Simulation summary

formula; system; method; remark; result
a-In–Ga–Zn–O with cation ratio In:Ga:Zn = 2:1:1; "O atom (bonded to 2 In and 1 Ga; to 2 In, 1 Ga and 1 Zn without the defect; 1.73 Å from the defect) at interstitial H (charge +1; as a hydroxyl; nearest metals Zn at 2.5 Å, Ga at 2.5 Å, In at 2.6 Å, Ga at 2.7 Å and In at 2.8 Å)"; HSE06 on r²SCAN geometries; "such values missed their lab check; a learned potential made the glass; the sign means little, as η is near 1"; ¹⁷O quadrupole coupling constant (C_Q) 3.18 MHz
one HF molecule on free-standing graphene with a ten-atom hole (two fused rings) whose 8 rim atoms each carry one H; at the transition state for passing through; r²SCAN+rVV10; -; "F-H bond length in the molecule 0.935 Å; in-plane dilation Δr of the opening, as the mean displacement of the closest atoms away from the guest 0.05 Å; displacement of the most displaced sheet atom 0.72 Å; deformation energy E_def of the sheet 0.05 eV; M_tot (spin) 0.00 Bohr magnetons"